When Mo substituting for Al in beta1-Cu3Al [Fm-3m] (1 in 8) is calculated with r²SCAN+rVV10, the substitution energy is 2.87 eV. When Cu substituting for Al in Ca4Al6O13 [I-43m] (1 in 12) is calculated with HSE06 hybrid DFT, the substitution energy is 8.08 eV. When a Fe_{Co} center in ScCoAl5 [P4/mmm] (1/4 substitution) is calculated with r2SCAN meta-GGA, the substitution energy is 0.85 eV. When an Ir_{Co} center (11-fold site) in CaCo6As4 [P-6m2] (1/18 substitution) is calculated with r2SCAN meta-GGA (remark: doubtful: the cells may be in different spin or electronic states, so their differences needn't come from the stated change), the substitution energy is -0.23 eV.